We ran BLYP on cubic Zr7AlN2 [Fm-3m] and found that its mean atomic volume is 19.2 Å^3/atom.

When CSe2 [Pbcn] is calculated with MS2, the calculated energy band gap is 2.51 eV.

When triclinic Sc2InB2N5 [P-1] is calculated with SevenNet-l3i5+D3(BJ) (machine-learned potential) (remark: without LO-TO splitting), the maximum zone-center phonon frequency (no LO-TO splitting) is 1206 1/cm.

We ran PET-OMat-S (machine-learned potential) on Ta3Mo4 [I4mm] and found that its elastic Debye temperature θD is 316.0 K.

We ran r²SCAN+D3(BJ) on Hf2ZrSn2Te10 [P-3m1] and found that its mean atomic volume is 31.7 Å^3/atom.

We ran MACE-MPA-0 (machine-learned potential) on orthorhombic Hf4C3N [Cmmm] and found that its bulk modulus B0 is 294 GPa.

We ran rev-vdW-DF2 on α-bismuth selenide (+3% uniaxial deformation along [1-100]) and found that its strain energy per atom is 4.678 meV/atom and its stress along the uniaxial loading direction (positive for tension) is 1.765 GPa.

When rhombohedral Cd2Zn2SSe3 [R3m] is calculated with r2SCAN, the calculated energy band gap is 1.09 eV.

When rhombohedral iron palladium [R-3m] is calculated with SevenNet-l3i5 (machine-learned potential), the mean atomic volume is 14.1 Å^3/atom.

We ran HSE06 on zinc-blende beryllium selenide (-3% (111) biaxial strain, out-of-plane dimension fixed) and found that its calculated min. direct gap is 5.454 eV, its mh* (harmonic average over directions) is 0.342 mₑ, its strain energy per atom is 21.92 meV/atom and its avg. in-plane stress (+ = tension) is -7.207 GPa. Measurements on unstrained BeSe (zincblende, F-43m) find a smallest direct gap of 5.5 eV (direct gap at zone centre).

We ran PET-OMat-S (machine-learned potential) on Z phase (TaCrN) and found that its mean atomic volume is 11.2 Å^3/atom.

When PdPt2Si4 [R-3m] is calculated with mBEEF, the calculated energy band gap is 0.00 eV.

We ran PET-OMat-S (machine-learned potential) on rhombohedral Y2CoCuO6 [R-3] and found that its elastic constant C11 is 193.4 GPa, its elastic constant C12 is 196.8 GPa, its elastic constant C13 is 81.63 GPa, its elastic constant C33 is 205.7 GPa and its elastic constant C44 is 21.21 GPa.

When Nb4Mn3Fe [Pmmm] (-1.6% biaxial strain in the (010) plane) is calculated with r2SCAN, the electronic DOS in a window of about ±0.2 eV centered on the Fermi energy is 0.519 states/eV per atom, the spin polarisation near the Fermi level is 41.37 % and the maximum spin magnetic moment on a single atom is 1.628 μ_B.

When monoclinic Zr2Ti2S7Se [Cm] is calculated with MACE-MPA-0 (machine-learned potential), the mean atomic volume is 22.5 Å^3/atom.

When tetragonal mercury(II) molybdate [I4_1/a] is calculated with rVV10, the mh* (harmonic average over directions) is 2.263 mₑ, the Voigt–Reuss–Hill shear modulus is 13.79 GPa, the E_VRH is 39.43 GPa and the Poisson's ratio νH in the Hill approximation is 0.429.

When monoclinic Sn2BiAsSe2S3 [Cm] is calculated with r2SCAN, the E_f is -0.29 eV per atom.

We ran PBEsol on MgLi2PbS4 [I-42m] and found that its ρ_calc is 3.473 g/cm3, its avg. NN distance rNN is 2.419 Å, its a-axis lattice constant is 5.616 Å, its cell length c is 11.33 Å and its Pb-site bond length averaged over the 4 nearest neighbours is 2.505 Å.

We ran MS-PBEl on tetragonal Ti4RuAu [P4/mmm] and found that its calculated energy band gap is 0.00 eV.

We ran MGGAC on monoclinic Sr2Ge3S8 [C2/m] and found that its calculated energy band gap is 1.23 eV.

We ran vdW-DF2 on cubic PtSbS [P2_13] (at p = 6 GPa) and found that its electronic DOS in a window of about ±0.4 eV centered on the Fermi energy is 0.452 states/eV per atom.

We ran SevenNet-0 (machine-learned potential) on monoclinic NbWRu2Ni4Si10 [C2] and found that its mean atomic volume is 14.4 Å^3/atom.

We ran revTPSS on tetragonal KAlSe2 [I4/mcm] and found that its threshold energy for strong absorption (10 per micrometer) is 3.985 eV, its R(589 nm) is 17.30 %, its n at 589 nm is 2.425, its k at 589 nm is 0.000, its n at 193 nm is 2.043 and its k at 193 nm is 2.099.

We ran r2SCAN on tetragonal SrCd6As2 [P4/mmm] (at p = 3 GPa) and found that its a-axis lattice constant is 4.285 Å, its cell length c is 10.87 Å, its ρ_calc is 7.586 g/cm3, its avg. NN distance rNN is 2.917 Å and its average first-shell bond length around the Cd site is 3.022 Å.